Computed values

crystal; symmetry; theory; remark; ω_max(Γ) [cm-1]
orthorhombic MnFeNi2; Pmmm; MEAM (force field); "not the ground state; without LO-TO splitting"; 270